Calculated properties

[HSE06 ΔSCF on r²SCAN+rVV10 geometries] dimerized Si(100) (2×1) with a monolayer of Cl, one on each dimer atom, C atom (in C2H4O; bonded to H, O and C, and to Si of the surface) of reacted MeCHO (inserted into a surface Si-Si bond), coverage 0.85 per nm² (remark: not checked against measurements; other products may be lower): core-level C 1s binding-energy shift (relative to C bonded to H, O and C in gaseous MeCHO) = -3.13 eV
[PBEsol ΔSCF on r²SCAN+rVV10 geometries] O-covered Mo(110) (0.50 ML, threefold sites, 2×1), C atom (bonded to 3 H and In; C-In 2.22 Å) of intact adsorbed InMe3, coverage 0.89 per nm² (remark: not checked against measurements; at best metastable, as a reacted form is lower): core-level C 1s binding-energy shift (relative to C bonded to 3 H and In in gaseous InMe3, after adding the adsorbate-free surface's work function) = -1.57 eV
[PBEsol ΔSCF on r²SCAN+rVV10 geometries] bare W(110), C atom (bonded to 3 H and C) of intact adsorbed EtSH, coverage 0.88 per nm² (remark: not checked against measurements; at best metastable, as a reacted form is lower; a charge-transfer final state, so the main line may lie higher): core-level C 1s binding-energy shift (relative to C bonded to 3 H and C in gaseous EtSH, after adding the adsorbate-free surface's work function) = -0.76 eV
[HSE06 ΔSCF on r²SCAN+rVV10 geometries] α-cristobalite SiO2(101) with 4.9 Q³ silanols/nm², C atom (in a molecule with no bond to the surface; bonded to 2 H, C and Ru; one of 2 alike) of intact adsorbed (2,4-dimethylpentadienyl)(ethylcyclopentadienyl)ruthenium, coverage 0.61 per nm² (remark: not checked against measurements): core-level C 1s binding-energy shift (relative to C bonded to 2 H, C and Ru in gaseous Ru(EtCp)(dmpd)) = 0.12 eV
[HSE06 ΔSCF on r²SCAN+rVV10 geometries] bare amorphous InGaZnO4, C atom (in a molecule with no bond to the surface; bonded to H and 3 F) of intact adsorbed CHF3, coverage 0.86 per nm² (remark: not checked against measurements; one small patch, and a learned potential made the glass; less sure, as electrons probably drifted into a level that the hole pulls down): core-level C 1s binding-energy shift (relative to C bonded to H and 3 F in gaseous CHF3) = -0.64 eV
[r²SCAN ΔSCF on r²SCAN+rVV10 geometries] bare alpha-Al2O3 (0001), C atom (bonded to 3 H and Si; one of 3 alike) of intact adsorbed SiHMe3, coverage 0.73 per nm² (remark: not checked against measurements; at best metastable, as a reacted form is lower): core-level C 1s binding-energy shift (relative to C bonded to 3 H and Si in gaseous SiHMe3) = -0.31 eV, initial-state part of the C 1s shift (relative to C bonded to 3 H and Si in gaseous SiHMe3) = 0.62 eV, final-state (screening) part of the C 1s shift (relative to C bonded to 3 H and Si in gaseous SiHMe3) = -0.93 eV
[RPBE ΔSCF on r²SCAN+rVV10 geometries] Ir(111) surface with a 1/4 ML (2×2) oxygen overlayer in fcc hollow sites, C atom (bonded to 2 O and C) of intact adsorbed acetic acid, coverage 0.98 per nm² (remark: not checked against measurements; at best metastable, as a reacted form is lower): core-level C 1s binding-energy shift (relative to C bonded to 2 O and C in gaseous AcOH, after adding the adsorbate-free surface's work function) = -1.99 eV
[r²SCAN ΔSCF on r²SCAN+rVV10 geometries] clean Ru(0001), C atom (in C5H7CuO2; bonded to H and 2 C, and to Ru of the surface) of the adsorbed product of the step Cu(acac)2 → Cu(acac)* + acac*, coverage 0.99 per nm² (remark: not checked against measurements; the product may have lower forms): core-level C 1s binding-energy shift (relative to C bonded to 4 H in gaseous CH4, after adding the adsorbate-free surface's work function) = -1.71 eV, initial-state part of the C 1s shift (relative to C bonded to 4 H in gaseous CH4, after adding the adsorbate-free surface's work function) = 2.24 eV, final-state (screening) part of the C 1s shift (relative to C bonded to 4 H in gaseous CH4, after adding the adsorbate-free surface's work function) = -3.95 eV
[PBEsol ΔSCF on r²SCAN+rVV10 geometries] clean Rh(111), C atom (bonded to 3 H and Si; one of 3 alike) of intact adsorbed SiMe3Cl, coverage 1.01 per nm² (remark: not checked against measurements; at best metastable, as a reacted form is lower; the hole is probably overscreened in this small cell): core-level C 1s binding-energy shift (relative to C bonded to 3 H and Si in gaseous SiMe3Cl, after adding the adsorbate-free surface's work function) = -0.94 eV
[HSE06 ΔSCF on r²SCAN+rVV10 geometries] (-111)-oriented monoclinic HfO2 after surface hydroxylation (2.3 × 10¹⁴ terminal and 2.3 × 10¹⁴ bridging OH groups/cm²), C atom (bonded to H, O and C, and to O of the surface) of intact adsorbed MeCHO, coverage 0.76 per nm² (remark: not checked against measurements; a bond of the surface opens): core-level C 1s binding-energy shift (relative to C bonded to H, O and C in gaseous MeCHO) = -1.65 eV
[PBEsol ΔSCF on r²SCAN+rVV10 geometries] bare Ge(100), with buckled dimers (p(2×2)), C atom (in C2H5; bonded to 3 H and C) of reacted ZnEt2 (split into C2H5Zn (on Ge) and C2H5 (on Ge)), coverage 0.78 per nm² (remark: not checked against measurements; other products may be lower): core-level C 1s binding-energy shift (relative to C bonded to 3 H and C in gaseous ZnEt2) = -1.02 eV
[PBEsol ΔSCF on r²SCAN geometries] 4H-CSi, H at an interstitial site next to H at an interstitial site, 4H polytype, charge 0, atom: C with 4 Si at 1.87 to 1.92 Å, 2.0 Å from the defect (remark: such values missed their lab check): core-level C 1s binding-energy shift (relative to the same site in the perfect crystal) = 0.07 eV, core-level C 1s binding-energy shift (relative to the mean over C's sites in the perfect crystal) = 0.05 eV